| Formula | Case | Method | Remark | Thermochemical onset at 0 K [eV] |
|---|---|---|---|---|
| gas-phase dissociative electron attachment e⁻ + GaMeI2 → GaMeI + I⁻ | - | ωB97M-V//ωB97X-D3(BJ) | not checked against measurements | 0.07 |
| TeF + O⁻ channel of DEA to gaseous TeOF | - | B2GP-PLYP-D3(BJ)//ωB97X-D3(BJ) | not checked against measurements | 2.48 |
| gas-phase dissociative electron attachment e⁻ + Co(CO)(NO)(OH2) → Co(NO)(OH2)⁻ (as loosely held pieces) + CO | - | B2GP-PLYP-D3(BJ)//ωB97X-D3(BJ) | not checked against measurements | 0.99 |
| the gas-phase dissociative electron attachment e⁻ + Ru(Me-amd)2 → Ru(Me-amd)⁻ + Me-amd | Me-amd: N,N'-dimethylacetamidinato | r2SCAN-D4//ωB97X-D3(BJ) | not checked against measurements | 3.78 |
| the gas-phase ion-pair formation e⁻ + EtCOOH → CH3CHC(O)OH⁺ + H⁻ + e⁻ | parent molecule: propionic acid | r2SCAN-D4//ωB97X-D3(BJ) | not checked against measurements | 11.58 |
| the gas-phase dissociative electron attachment e⁻ + Sn(acac)2 → Sn(acac) + acac⁻ | acac: acetylacetonato | r2SCAN-D4//ωB97X-D3(BJ) | not checked against measurements | 0.84 |
| gas-phase dissociative electron attachment e⁻ + SiH2(nBu) → SiH2⁻ + nBu | - | PBE0-D3(BJ)//ωB97X-D3(BJ) | not checked against measurements | 1.51 |
| gas-phase dissociative ionization e⁻ + Mg(vinyl)2 → Mg(vinyl) + C2H3⁺ + 2 e⁻ | - | r2SCAN-D4//ωB97X-D3(BJ) | not checked against measurements | 11.52 |
| gas-phase dissociative electron attachment e⁻ + BMe2(OiPr) → BMe(OiPr) + CH3⁻ | - | ωB97M-V//ωB97X-D3(BJ) | not checked against measurements | 4.37 |
| the gas-phase dissociative electron attachment e⁻ + RuBr → Ru⁻ + Br | - | r2SCAN-D4//ωB97X-D3(BJ) | not checked against measurements; an atom's spin-orbit lowering may be too small | 2.47 |
| gas-phase electron-impact dissociative ionization IrHF + e⁻ → F⁺ + IrH + 2e⁻ | - | r2SCAN-D4//ωB97X-D3(BJ) | not checked against measurements; a ground state's spin is unsure | 21.59 |
| the gas-phase dissociative electron attachment e⁻ + IrCp(CO)2 → Ir(CO)2⁻ + Cp | - | ωB97M-V//ωB97X-D3(BJ) | not checked against measurements; far from the other functionals | 2.39 |
| gas-phase dissociative electron attachment e⁻ + Nb(NtBu)F → NbF⁻ + NtBu | - | PBE0-D3(BJ)//ωB97X-D3(BJ) | not checked against measurements; a ground state's spin is unsure | 4.47 |
| gas-phase DI channel e⁻ + RuOF₃ → 2e⁻ + RuF₃⁺ + O | - | CCSD(T)//ωB97X-D3(BJ) | not checked against measurements; some of this molecule's thresholds have a large triples correction; a ground state's spin is unsure | 14.74 |
| gas-phase dissociative ionization e⁻ + SiH2(NEtMe) → SiH(NEtMe) + H⁺ + 2 e⁻ | - | ωB97M-V//ωB97X-D3(BJ) | not checked against measurements | 15.49 |
| Zr(OH) + F⁻ channel of DEA to gaseous ZrF(OH) | - | r2SCAN-D4//ωB97X-D3(BJ) | not checked against measurements; a ground state's spin is unsure | 3.58 |